DFT results

| crystal | symmetry | theory | remark | vacancy resistivity per at.% of Ta in excess of stoichiometry, dilute limit, for vacant Si sites [μΩ·cm] |
|---|---|---|---|---|
| TaSi2 | P6222, hexagonal | RPBE + defect scattering theory | not checked against measurements; this defect holds the excess only below a site fraction of about 7e-09 at 400 °C | 131 |